Simulation summary

Q: What does SG4 give for AuIr5 (P4/mmm)?
A: The volume is 14.5 Å³/atom.

Q: What does DFT-PBEsol give for Sn8AuCuNi2 (I4/mmm)?
A: The energy of formation is -0.14 eV/atom.